Calculated properties

- bare Cu(110), Al atom (in C2H6Al; bonded to 2 C, and to 5 Cu of the surface) of the adsorbed product of the step AlMe3 → AlMe2* + Me*, coverage 0.93 per nm²: r2SCAN+rVV10 (remark: the product may have lower forms) shortest bond length Al-C 1.98 Å, longest bond length Al-C 2.04 Å, shortest bond length Al-Cu (to the surface) 2.49 Å, longest bond length Al-Cu (to the surface) 2.61 Å, height above the adsorbate-free surface's top heavy atom 1.4 Å
- NH2 on the (0001) surface of ruthenium precovered with 2.9 CH2CHCH2 species per nm², 1.02 nm² surface supercell: rev-vdW-DF2 shortest bond from adsorbate N to surface Ru 2.12 Å, N-H bond length within the adsorbate 1.02 Å
- the reaction Al(CH3)2Cl* → Al(CH3)Cl* + CH3* on Al-terminated θ-CuAl2(001) precovered with 6.8 I per nm², 1.46 nm² cell: rev-vdW-DF2 (remark: this method missed its lab check on clean surfaces' barriers; the saddle has no imaginary mode on a rigid slab; the surface itself rearranges; the layer rearranges into a higher form than its reference, and a lower one may exist) activation barrier from the adsorbed reactant 1.36 eV, energy of the transition state relative to the gas-phase reactant 0.78 eV
- bare MgO(100), ordered monolayer of the amine C8H19N (R-NH2 → RNH2*, R = octyl), 3.25 molecules per nm², 2 per cell: BEEF-vdW on rev-vdW-DF2 geometries (remark: not checked against measurements) reaction energy per molecule (from the uncoated surface and the gas, negative if favourable) -0.96 eV
- perovskite SrZrO3 with 1 Sr replaced by La and 1 O by N in a supercell of 8 formula units, lowest-energy ordering sampled, stress-free Pm structure: DD-PBE0 on r2SCAN+rVV10 geometries (remark: not checked against measurements) computed band gap 4.51 eV
- wurtzite gallium nitride, nearest-neighbor As_N–Fe_Ga pair, charge +1, spin 2, about C3v symmetry, nucleus: As with 1 Fe at 2.30 Å and 3 Ga at 2.32 Å, part of the defect, 2.3 Å from the atom with the most spin: r2SCAN on HSE06 geometries (remark: may be spin-contaminated) quadrupole coupling eQVzz/h of ⁷⁵As 220 MHz, net spin on the atom (in its Voronoi cell) -0.143 electrons
- monoclinic hafnium oxide, nearest-neighbor Lu_Hf–Sn_Hf pair, ground-state configuration in each charge state: HSE06 hybrid DFT (remark: the supercell may bias an open shell's anisotropy; not checked against measurements) slope of the formation energy with tensile biaxial strain in the (001) plane (charge 0) -62 meV/%, slope of the formation energy with tensile strain under uniaxial stress along [100] (charge 0) -16 meV/%
- 4H-SiC (P63mc), B on C's site next to Ge on Si's site, 4H polytype, charge 0, spin 1/2, on the hexagonal site of Si and the quasi-cubic site of C, about C1 symmetry, nucleus: Ge with 3 C at 1.94 to 1.99 Å and 1 B at 2.01 Å, part of the defect, 2.01 Å from the atom with the most spin: DD-PBE0 on HSE06 geometries (remark: the isotropic part lacks core polarization) isotropic ⁷³Ge hyperfine coupling a -1.38 MHz, axial ⁷³Ge hyperfine coupling b (A∥ = a + 2b) -6.76 MHz
- (100) surface of Si0.5Ge0.5 with each dimer capped by OH at silicon and H at germanium, the groups alternating sides along the row, surface Ge atom (bonded to H, Si and Ge, and to Mo of the adsorbate; 1.4 Å below the adsorbate-free surface's top heavy atom) beside reacted MoF6 (split into F5Mo (on Ge) and F (on Si)), adsorbate coverage of 0.82 per nm²: PBEsol ΔSCF on r2SCAN+rVV10 geometries (remark: its lab check passed, but had no case like this; one random arrangement of the alloy; a 3p hole stands in for the 3d one; other products may be lower; less sure, as electrons probably drifted into a level that the hole pulls down) core-level Ge 3d5/2 binding energy (from the vacuum level of the adsorbate-free surface, calibrated to one measured line) 33.36 eV, core-level Ge 3d5/2 binding-energy shift (relative to the substrate's own line) -0.01 eV
- a 2-atom Re cluster on monolayer WS2, lowest form found, unreacted with the surface: HSE06+D3(BJ)//r2SCAN+rVV10 (remark: the same calculation in r2SCAN+rVV10 missed its lab check; rests on an intact structure that is metastable against reacting with the surface) binding energy per atom against free atoms (positive if bound) 2.61 eV
- reaction Al(CH3CH(CH2)CH3)I2* → Al(CH3CH(CH2)CH3)I* + I* on Al-terminated D023-ZrAl3(110): harmonic transition-state theory on optB88-vdW//rev-vdW-DF2 (remark: the same calculation in rev-vdW-DF2 missed its lab check on barriers; no saddle was found on the path; a reactant or product has no intact minimum) log10 of the backward rate constant in s⁻¹ (300 °C, per site at unit coverages) 10.6
- FE Hf0.5Zr0.5O2(111) (Pca2_1) between (111)-oriented iridium plates with no voltage across them, 6 cation planes thick, ordered alloy, fcc Ir strained to fit the film, abrupt single-domain model, polarization counted from cubic fluorite, with 1/2 O added and 1/2 H added for each outermost cation at its top interface, polarized toward the top interface: LDA on r2SCAN+rVV10 geometries (remark: the same calculation in HSE06 missed its lab check) electron barrier (interface that the polarization points away from) 1.87 eV, electron barrier (interface that the polarization points toward) 2.48 eV, hole barrier (interface that the polarization points away from) 2.11 eV, hole barrier (interface that the polarization points toward) 1.49 eV
- bare (-111) surface of monoclinic ZrO2, C atom (bonded to H, O and 2 C) of intact adsorbed AlMe2(OiPr), adsorbate coverage of 0.75 per nm²: r2SCAN on r2SCAN+rVV10 geometries Bader charge of C (ground state) 0.55 e, Bader charge of C (with the core hole, counting its charge) -0.57 e, adsorbate's gain of Bader electrons with the core hole (which overstates the charge transfer) 0.15
- bare Co(0001) slab, surface Co atom (bonded to 9 Co, and to Co of the adsorbate; 0.1 Å below the adsorbate-free surface's top heavy atom; one of 2 alike) beside intact adsorbed CoCp2, adsorbate coverage of 1.19 per nm²: PBEsol ΔSCF on r2SCAN+rVV10 geometries (remark: its lab check passed, but had no case like this; partly dissociated, with a bond stretched by over 18%; at best metastable, as a reacted form is lower; about the mean of a spin-split line) core-level Co 2p3/2 binding-energy shift (relative to the substrate's own line) 0.02 eV
- formation of SiHI2* and H* from SiH2I2* on the Co/Si-terminated CoSi(100) slab at an initial coverage of 13.7 Si* per nm², 1.17 nm² surface supercell: RPBE//rev-vdW-DF2 (remark: the reactant is unbound in this method, so this means little) activation barrier from the adsorbed reactant 0.42 eV
- palladium adatom on free-standing single-layer 1T-ZrSe2: HSE06 hybrid DFT (remark: may be a broken-symmetry spin state; such sites, shapes and spins missed their lab check) net spin moment (charge +2) 2 μB